We ran GFN1-xTB (tight binding) on SnSi3CGe3 (P3m1, No. 156) and found that its lowest optical phonon at the zone centre (negative if imaginary) is 48.71 cm⁻¹. We ran SevenNet-l3i5 (machine-learned potential) on LiAgHgSiS4 (Pc, No. 7) and found that its lowest optical phonon at the zone centre (negative if imaginary) is 31.88 cm⁻¹.